DFT results

GGA-PBE predicts that Zr4CoNi3Si4 (space group Pm) has a ΔH_f of -0.9 eV atom⁻¹. PET-MAD-S 1.6 (machine-learned potential) predicts that CuAlS2 (space group Pmn2_1) has a ΔH_f of -0.9 eV atom⁻¹. PET-OMat-S (machine-learned potential) gives stannite Cu2ZnGeS4 (space group I-42m) a ΔH_f of -0.5 eV atom⁻¹. PET-OMat-S (machine-learned potential) gives SbGa2N3 (space group P3m1) a ΔH_f of -0.1 eV atom⁻¹. RPBE gives IrNiSi2 (space group Pmn21) (remark: doubtful: it includes the strain energy of another functional's geometry) a ΔH_f of -0.6 eV atom⁻¹. optB88-vdW gives PtCoSi2 (space group P4/mmm) (remark: doubtful: it includes the strain energy of another functional's geometry) a ΔH_f of -0.1 eV atom⁻¹. GGA-PBE predicts that ordered Ga0.5Al0.5N (space group Ima2) has a ΔH_f of -0.9 eV atom⁻¹. rSCAN gives PbCdTe2 (space group R-3m) (remark: doubtful: it includes the strain energy of another functional's geometry) a ΔH_f of -0.4 eV atom⁻¹. vdW-DF gives MoN (space group P6_3mc) a ΔH_f of -0.4 eV atom⁻¹. In the lab, MoN (phase not stated) shows a formation enthalpy of -0.363 eV/atom. vdW-DF predicts that ordered Sn0.75Ge0.25SSe (space group P-3m1) has a ΔH_f of -0.3 eV atom⁻¹. MACE-MPA-0 (machine-learned potential) predicts that LaAg3Si2 (space group P6/mmm) has a ΔH_f of -0.1 eV atom⁻¹. GGA-PBE gives SrF2 (space group P42/mnm) a ΔH_f of -3.9 eV atom⁻¹. As measured, SrF2 (Fm-3m) has a formation enthalpy of -289 kcal/mol (298 K). r²SCAN predicts that CoNiSn (space group P3m1) (remark: doubtful: it includes the strain energy of another functional's geometry) has a ΔH_f of 0.1 eV atom⁻¹. GGA-PBE gives TiNbN2 (space group P-6m2) a ΔH_f of -1.3 eV atom⁻¹. GGA-PBE gives Zr2IrRuNi2Si4 (space group C222) a ΔH_f of -0.8 eV atom⁻¹. GGA-PBEsol gives Pt2NiCu3 (space group Cm) a ΔH_f of -0.1 eV atom⁻¹. GGA-PBE gives Ce3ZrO8 (space group P4/mmm) a ΔH_f of -3.4 eV atom⁻¹. r2SCAN+rVV10 predicts that Ir3CuAl12 (space group Pmm2) (remark: doubtful: it includes the strain energy of another functional's geometry) has a ΔH_f of -0.5 eV atom⁻¹. optB88-vdW predicts that CaMg5SnGeO2 (space group Amm2) has a ΔH_f of -1.4 eV atom⁻¹. r²SCAN gives Li2AsTaO6 (space group R3) (remark: doubtful: it includes the strain energy of another functional's geometry) a ΔH_f of -2.3 eV atom⁻¹. GGA-PBE predicts that Sc4YN5 (space group C2/m) has a ΔH_f of -1.8 eV atom⁻¹. optB88-vdW gives ordered W0.5Mo0.5Se0.75Te1.25 (space group P3m1) (remark: doubtful: it includes the strain energy of another functional's geometry) a ΔH_f of -0.2 eV atom⁻¹. r2SCAN+rVV10 gives MgPbO2 (space group P4mm) (remark: doubtful: it includes the strain energy of another functional's geometry) a ΔH_f of -1.9 eV atom⁻¹. LDA gives Pb2Cr2Te5 (space group P-3m1) (remark: doubtful: it includes the strain energy of another functional's geometry) a ΔH_f of 0.0 eV atom⁻¹. GGA-PBE gives Nb2Se8I (space group I422) a ΔH_f of -0.6 eV atom⁻¹. r²SCAN predicts that AsNbSe4 (space group Cmmm) has a ΔH_f of -0.3 eV atom⁻¹. GGA-PBEsol predicts that BaZrPCl (space group R3m) has a ΔH_f of -1.3 eV atom⁻¹. TPSS predicts that ordered Ge0.5Si0.5O2 (space group Cmmm) has a ΔH_f of -2.2 eV atom⁻¹. rev-vdW-DF2 predicts that TiPtSe4 (space group C2/m) has a ΔH_f of -0.7 eV atom⁻¹. LDA predicts that AlBN2 (space group P-6m2) has a ΔH_f of -0.9 eV atom⁻¹. MACE-MPA-0 (machine-learned potential) gives ordered Ba0.5Sr0.5TiO3 (space group I4mm) a ΔH_f of -3.3 eV atom⁻¹. GGA-PBE gives Zr2NbCN2 (space group Cm) (Cm ordering, 67% unlike pairs) (remark: doubtful: it includes the strain energy of another functional's geometry) a ΔH_f of -0.9 eV atom⁻¹.